Simulation summary

At the DFT-PBEsol level, Al3Zr4C6 in P63/mmc (+3% uniaxial strain along [0001]) shows a volume of 12.4 Å³/atom. At the PBE+D3(BJ) level, Al2PSb in R3m shows a volume of 24.4 Å³/atom.